Task: estimate the r2SCANh result for rhombohedral LuAuO2 in R-3m, #166.
Answer: static dielectric constant κ 10.7

Q: What does r2SCAN give for orthorhombic Mg5Ga6 in Cmmm, #65?
A: The ratio of the second-largest to the largest principal plasma energy is 0.74, the solar absorption efficiency of a flat surface is 34 %, the visible light transmittance of a film 10 nm thick is 12.7 %, the −ε1/ε2 at 555 nm is 0.00, the reflectance R at λ = 555 nm is 62 % and the reflectance difference between polarizations at 555 nm is 8 points.